Calculated properties

BaGa₂Si₂ [#164]; DFT-PBEsol; formation energy per atom: -0.25 eV atom⁻¹
chalcopyrite zinc germanium arsenide [#122]; DFT-r2SCAN; formation energy per atom: -0.23 eV atom⁻¹; vs measured: formation enthalpy -73.2 kJ/mol, or -0.19 eV/atom
ordered Ta₁.₅Nb₀.₅VC₃ [#99]; DFT-PBEsol; formation energy per atom: -0.58 eV atom⁻¹
Cu₂MnTiS₂Se₂ [#42]; MS0 (remark: not the ground state; doubtful: it includes the strain energy of another functional's geometry); formation energy per atom: -0.69 eV atom⁻¹
TaPtAl [#107]; PET-OMat-S (machine-learned potential); formation energy per atom: -0.66 eV atom⁻¹
AgAl₇ [#225]; DFT-HSE06 (remark: doubtful: it includes the strain energy of another functional's geometry); formation energy per atom: 0.01 eV atom⁻¹
Ag₂NiGeS₄ [#82]; DFT-PBEsol; formation energy per atom: -0.24 eV atom⁻¹
Cd5STe4 [R3m]; DFT-PBEsol; formation energy per atom: -0.40 eV atom⁻¹
La₄S₂TeSeH₄ [#12]; PET-OMAD-S (machine-learned potential); formation energy per atom: -1.41 eV atom⁻¹
PdAuCu [#107]; DFT-r2SCAN; formation energy per atom: -0.12 eV atom⁻¹
BaCu2Sn [R-3m]; DFT-HSE06; formation energy per atom: -0.34 eV atom⁻¹
GaAl₂N₂Sb [#119]; DFT-HSE06 (remark: doubtful: it includes the strain energy of another functional's geometry); formation energy per atom: -0.30 eV atom⁻¹
Ge₃BiGaTe₆ [#160]; rVV10; formation energy per atom: -0.14 eV atom⁻¹
Bi3SbS4Te2 [Cm]; GAM (remark: doubtful: it includes the strain energy of another functional's geometry); formation energy per atom: -0.18 eV atom⁻¹
LiAlSn2O6 [R3]; DFT (LDA) (remark: doubtful: it includes the strain energy of another functional's geometry); formation energy per atom: -2.40 eV atom⁻¹
ordered Mg₀.₅Zn₀.₅Cu [#123]; DFT-r2SCAN; formation energy per atom: -0.07 eV atom⁻¹